First-principles data

Task: estimate the HSE06 on r2SCAN+rVV10 geometries result for zinc blende Ga0.75Sc0.25N with Y on 16.7% of the cation sites (stress-free, one quasi-random Ga28Sc12Y8N48 cell) (remark: not checked against measurements).
Answer: energy referenced to the wurtzite polymorph 84.4 meV per formula unit